r2SCAN+rVV10 run on KFeFCl2 [P4/mmm, No. 123], S-on-F substitution, 1 of 6 replaced finished: ΔE_sub = 3.98 eV
DFT-LDA run on platinum(II) sulfide (PtS) [P4_2/m, No. 84] finished: calculated ε(lowest unoccupied) − ε(highest occupied) = 0.166 eV
vdW-DF2 run on Sr3CaSn4O12 [Pm], neutral O vacancy (site 3 of 8), 40-atom cell, from the pure elements (remark: doubtful: it includes the strain energy of another functional's geometry) finished: defect formation energy = 4.23 eV
DFT-LDA run on Ti-In compound Ti2In5 [P4/mbm, No. 127], (100) slab, d_slab = 9.9 Å finished: work function Φ = 3.81 eV
r2SCAN+rVV10 run on copper manganese bismuth selenide (CuMnBiSe3) [P2_1/m, No. 11], (010) slab, d_slab = 5.9 Å (remark: not the ground state; doubtful: it includes the strain energy of another functional's geometry) finished: surface energy = 0.62 J/m²
HSE06 hybrid DFT run on GaAl5As3Sb3 [Pm, No. 6], neutral Sb vacancy (site 2 of 3), 24-atom supercell, elemental reference states (remark: doubtful: it includes the strain energy of another functional's geometry) finished: defect formation energy = 3.51 eV
DFT (PBEsol) run on CsTeSe3(001) [P2_1/c, No. 14], d_slab = 13.1 Å finished: calculated lowest direct bandgap = 0.851 eV
r2SCAN+SOC run on Mg-Y-Ag compound MgY2Ag [P4/mmm, No. 123], (110) slab, d_slab = 7.8 Å finished: density of states N(E) averaged over approximately EF ± 0.2 eV = 1.179 states/eV per atom
r2SCAN meta-GGA run on Bi3CuSiSe7 [P6_3, No. 173] finished: calculated bandgap = 1.38 eV
mBEEF run on Co-Ni-Al compound Co2NiAl3 [P4/mmm, No. 123] finished: density of states N(E) averaged over approximately EF ± 0.4 eV = 0.507 states/eV per atom
DFT (PBEsol) run on SnSi3C [Imm2, No. 44] finished: volume per atom = 18.2 Å3/atom
HSE06 hybrid DFT run on Sr2Cu3Se2O2 [I4/mmm, No. 139], neutral native Cu interstitial, 36-atom supercell, elemental reference states (remark: doubtful: it includes the strain energy of another functional's geometry) finished: defect formation energy = 1.16 eV
HSE06 hybrid DFT run on rutile-type zirconium dioxide, F-on-O substitution, 12.5% F-doped finished: calculated maximum bandgap in the neighbourhood of the Fermi energy = 3.874 eV, calculated ε(lowest unoccupied) − ε(highest occupied) = 0.794 eV, total spin magnetic moment of the cell = 1 Bohr magnetons, maximum local spin moment = 0.360 Bohr magnetons [expt.: undoped ZrO2 (phase not stated): band gap 5.6 eV]
rSCAN run on Pb4SnS4Te [R3m], (11-20) surface, 4.2 Å film (remark: doubtful: it includes the strain energy of another functional's geometry) finished: surface energy = 0.19 J/m²
r2SCAN meta-GGA run on strontium titanium tin oxide (Sr2TiSnO6) [Fm-3m, No. 225] finished: highest Γ-point phonon frequency of the simulation cell = 835.8 1/cm
DFT (PBEsol) run on Nb-V-Mn compound Nb4VMn5 [P4/mmm, No. 123], (101) slab, d_slab = 8.8 Å finished: density of states N(E) averaged over approximately EF ± 0.2 eV = 0.975 states/eV per atom